Calculated properties

## tetragonal Li₂Rb₂STe in P4mm
DFT-PBEsol results
G_VRH: 13.69 GPa
Young's modulus (Voigt–Reuss–Hill average): 34.26 GPa
c11: 44.45 GPa
c12: 9.75 GPa
c13: 15.56 GPa
c33: 35.67 GPa

## orthorhombic mercury tetraborate in Pmn2₁, Ga incorporated on the Hg sublattice (Ga_Hg), sublattice concentration 1/4
DFT (r2SCAN) results
M_tot per cell: 1 Bohr magnetons

## ZrW2MoS8 in Cm
r2SCAN+D3(BJ) results
cell parameter a: 6.531 angstrom
cell length b: 24.55 angstrom
lattice constant c: 3.249 angstrom

## HfSn₂F₈, neutral Sn vacancy defect (Vac_Sn) in a sheet, 33-atom host supercell
vdW-DF-C09 results
IP: 7.31 eV

## rhombohedral LaGaO3 in R-3c, Hg substituting for Ga, 1 in 6
DFT-PBEsol results
M_tot per cell: 1 Bohr magnetons
maximum site-projected spin moment: 0.223 Bohr magnetons

## (11-20)-oriented hexagonal GaBa surface in P6₃/mmc, 8.4 Å thin film
HSEsol results
remark: doubtful
N(E) within ~0.2 eV of EF: 0.989 states/eV per atom

## (001)-oriented tetragonal SnAu₈ surface in I4/mmm, 4.1 Å thin film
DFT (r2SCAN) results
work function Φ: 5.07 eV

## cubic CoCaNaH₆ in F-43m
DFT (r2SCAN) results
heat of formation: -0.49 eV/atom

## MgPt2Ni in I4/mmm
DFT-PBEsol results
lowest ω_opt(Γ) (< 0 if imaginary): 97.74 cm-1

## Mo3S2Se4, sheet
EV93 results
remark: doubtful
IP: 4.87 eV

## rhombohedral TaLi₃SSe₃ in R3m, Cl incorporated on the Se sublattice (Cl_Se), sublattice concentration 1/12
DD-r2SCANH results
remark: doubtful
calculated widest band gap in the vicinity of the Fermi level: 3.023 eV

## Mn2FeGe in F-43m, (110) surface, 4.0 Å film
HISS results
net magnetic moment μ: 2.76 μ_B/atom

## monoclinic Bi₄SeTe₅ in C2/m
hybrid DFT (HSE06) results
remark: doubtful: so small a gap may close between the k-points
calculated energy gap: 0.03 eV

## ZrAuCu4 in F-43m
DFT-PBEsol results
remark: doubtful: the average over energy may be far from the value at the Fermi level itself, and can even change the other way
N(E) within ~0.4 eV of EF: 0.447 states/eV per atom

## hexagonal barium platinate in P6₃mc
DFT (r2SCAN) results
K0: 72 GPa

## monoclinic SnFeLaSrO₆ in Pc
DFT-PBEsol results
remark: not the ground state
maximum site-projected spin moment: 3.879 Bohr magnetons

## orthorhombic ZnAg₃Sr₂ in Fmmm, Hf incorporated on the Sr sublattice (Hf_Sr) (next to 8 Ag and 4 Zn), sublattice concentration 1/12
BEEF-vdW results
N(E) within ~0.4 eV of EF: 0.575 states/eV per atom

## ZrGeO4 in C2/c, Ru substituting for Zr, 1 in 4
DFT-PBEsol results
remark: doubtful: it relaxed to a cell whose proportions differ from the given one's by over 8%
substitution energy: 10.21 eV

## RhCu3Al6 in P3m1, (11-20) surface, 8.3 Å film
hybrid DFT (HSE06) results
remark: doubtful
N(E) within ~0.2 eV of EF: 0.199 states/eV per atom

## monoclinic Nb₄TaHfB₈ in C2/m
DFT (LDA) results
remark: doubtful: it includes the strain energy of another functional's geometry
heat of formation: -0.88 eV/atom

## orthorhombic Zn₂NiSc₃ in Cmmm
DFT-PBEsol results
Debye temperature derived from elastic moduli: 372.2 K

## WMoS2Te2, neutral W vacancy in a sheet, 36-atom cell
hybrid DFT (HSE06) results
remark: doubtful
calculated widest band gap in the vicinity of the Fermi level: 0.402 eV
calculated ε(lowest unoccupied) − ε(highest occupied): 0.402 eV

## monoclinic SnCdAsSb in Cm
rev-vdW-DF2 results
N(E) within ~0.4 eV of EF: 0.119 states/eV per atom

## trigonal Zn₂Au₂Ca₃Sb₄ in P-3m1, Lu incorporated on the Ca sublattice (Lu_Ca) (12-fold site), sublattice concentration 1/9
GAM results
N(E) within ~0.4 eV of EF: 0.280 states/eV per atom